Calculated properties

PbGeSSe [Pmm2] by PBE → formation enthalpy -0.34 eV/atom
GeSc2Se2Te2 [I-4m2] by AM05 → formation enthalpy -0.96 eV/atom
PtZrSe₄ [P2/m] by PBE+D3(BJ) → formation enthalpy -0.76 eV/atom
TiLaO₂S [P4/mmm] by PBE → formation enthalpy -2.52 eV/atom
VGeSi [I4mm] by PBE → formation enthalpy -0.24 eV/atom
HfZr₂CN₂ [I4/mmm] by PBEsol → formation enthalpy -1.68 eV/atom
Hf₂PbSrO₆ [I4mm] by PW91 (remark: doubtful: it includes the strain energy of another functional's geometry) → formation enthalpy -2.95 eV/atom
ScYN₂ [P3m1] by PBE (remark: doubtful: it includes the strain energy of another functional's geometry) → formation enthalpy -1.76 eV/atom
ScYSi₂O₇ [C2/c], C2 order with 33% unlike pairs by PBEsol → formation enthalpy -3.29 eV/atom
IrPS [Pmn2₁] by PBEsol (remark: doubtful: it includes the strain energy of another functional's geometry) → formation enthalpy -0.79 eV/atom
Cs₂TeCl₃Br₃ [R3m] by LDA (remark: doubtful: it includes the strain energy of another functional's geometry) → formation enthalpy -1.46 eV/atom
ordered Sn₀.₇₅Ge₀.₂₅Se [P4/mmm] by SCAN (remark: doubtful: it includes the strain energy of another functional's geometry) → formation enthalpy -0.29 eV/atom